Simulation summary

Sc2Ru3Si in P63/mmc was studied in DFT-r2SCAN, where its enthalpy of formation equals -0.62 eV atom⁻¹.

Within DFT-r2SCAN, MgZrBr₃ in C2/m is found to have an enthalpy of formation of -1.27 eV atom⁻¹.

Ba₂Y₃Ge₄ in Pnma was studied in DFT-r2SCAN, where its enthalpy of formation equals -0.85 eV atom⁻¹.

Within DFT-r2SCAN, CsKBa₅Nb₈O₂₆ in P4/mmm is found to have an enthalpy of formation of -3.04 eV atom⁻¹.

HgCdZn2Te4 in I-4 was studied in r²SCAN+rVV10, where its enthalpy of formation equals -0.43 eV atom⁻¹.

Within DFT-r2SCAN, Li₃₁Zr₁₆N₃₁ in P3m1 is found to have an enthalpy of formation of -1.29 eV atom⁻¹.

K₂Ni₄CuSn₃ in I4/mmm was studied in r²SCAN+rVV10, where its enthalpy of formation equals -0.10 eV atom⁻¹.

Within DFT-r2SCAN, NaY2Al3Hf2O12 in I41/acd is found to have an enthalpy of formation of -3.52 eV atom⁻¹.